Hf$_6$FeAl$_2$ [P$\bar{6}$2m, No. 189] by r2SCAN meta-GGA => average Bader charge of Hf 0.81 e, average Bader charge of Fe -2.13 e, average Bader charge of Al -1.36 e
Cs$_2$LiPdF$_6$ [C2/m, No. 12] by r2SCAN meta-GGA => effective hole mass parallel to b 21 m₀, effective hole mass along a direction tilted 2° from the c axis 30 m₀
BiSb$_3$Te$_3$ [R$\bar{3}$m, No. 166] by r2SCAN+rVV10 => single-crystal elastic constant C11 81.0 GPa, single-crystal elastic constant C12 21.8 GPa, single-crystal elastic constant C13 21.9 GPa, single-crystal elastic constant C33 34.9 GPa, single-crystal elastic constant C44 26.3 GPa, single-crystal elastic constant C14 -14.1 GPa
NaTl$_2$MnCl$_6$ [I4/m, No. 87] by r2SCAN+U+rVV10 => magnetization 0.19 T
LiMgAl$_3$H$_{12}$ [P2$_1$/c, No. 14] by r2SCAN meta-GGA => single-crystal elastic constant C44 9.6 GPa, single-crystal elastic constant C55 11.0 GPa, single-crystal elastic constant C66 12.5 GPa, single-crystal elastic constant C15 1.4 GPa, single-crystal elastic constant C25 0.6 GPa, single-crystal elastic constant C35 2.2 GPa
LaZn$_2$Sb$_2$ [P$\bar{3}$m1, No. 164] by r2SCAN+rVV10 => density of states at the Fermi level with spin-orbit coupling 0.34 per eV per atom
Pd$_5$BiSb [P4/mmm, No. 123] by r2SCAN meta-GGA => interband imaginary permittivity ε″ at 0.5 eV 45, interband imaginary permittivity ε″ at 0.75 eV 32, interband imaginary permittivity ε″ at 1 eV 26, interband imaginary permittivity ε″ at 1.25 eV 25, interband imaginary permittivity ε″ at 1.5 eV 27, interband imaginary permittivity ε″ at 2 eV 17
SrAu$_2$In [R$\bar{3}$m, No. 166] by r2SCAN meta-GGA => spectral width of the indefinite-permittivity range 0.00 eV, mean interband ε″ (800–2500 nm) 17
C18H16CoN14O2 [P-1] by r2SCAN+rVV10 => nearest-neighbour bond length d(O–H) 0.97 angstrom, nearest-neighbour bond length d(C–H) 1.08 angstrom, nearest-neighbour bond length d(C–N) 1.17 angstrom, nearest-neighbour bond length d(Co–N) 2.05 angstrom
NaBiMgS$_3$ [P2$_1$/m, No. 11] by r2SCAN meta-GGA => calculated direct band gap with SOC 1.37 eV
Dy$_2$W$_3$O$_{12}$ [C2/c, No. 15] by r2SCAN meta-GGA => single-crystal elastic constant C44 38.7 GPa, single-crystal elastic constant C55 31.5 GPa, single-crystal elastic constant C66 44.8 GPa, single-crystal elastic constant C15 3.9 GPa, single-crystal elastic constant C25 6.8 GPa, single-crystal elastic constant C35 -14.1 GPa
MnPdTe [F$\bar{4}$3m, No. 216] by r2SCAN meta-GGA => slope of ln(magnetic moment) vs. ln(volume) 0.19, K 89.4 GPa